Computed values

With DFT (r2SCAN), we obtain for a v_Ga⁰ center in Ti₃TaGa₂N₂ [P3m1, #156] a net magnetic moment of the vacancy supercell relative to the pristine supercell of 0.00 μB.

Calculations on a v_C⁰ center in Zr₄NbC₅ [I4/mmm, #139] with DFT (r2SCAN) yield a net magnetic moment of the vacancy supercell relative to the pristine supercell of 0.00 μB.

With r²SCAN+rVV10, we obtain for a v_Cu⁰ center in AgCuZnSiTe₄ [I4̄, #82] a net magnetic moment of the vacancy supercell relative to the pristine supercell of 0.00 μB.

With DFT (r2SCAN), we obtain for a v_O⁰ center in La₃GaO₆ [Cmc2₁, #36] a net magnetic moment of the vacancy supercell relative to the pristine supercell of 0.00 μB.

Calculations on a v_Zr⁰ center in Heusler Au₂ZrIn [Fm3̄m, #225] with DFT-PBEsol yield a net magnetic moment of the vacancy supercell relative to the pristine supercell of 0.00 μB.

With r²SCAN+rVV10, we obtain for a neutral Te vacancy in Y4TeSe3 [P63/mmc] a net magnetic moment of the vacancy supercell relative to the pristine supercell of 0.00 μB.

With DFT (r2SCAN), we obtain for a neutral Zn vacancy in HfPtZn2 [Cmcm] a net magnetic moment of the vacancy supercell relative to the pristine supercell of 0.00 μB.

With DFT (r2SCAN), we obtain for a v_Cr⁰ center in Cr₅Rh [P4/mmm, #123] a net magnetic moment of the vacancy supercell relative to the pristine supercell of -4.8 μB.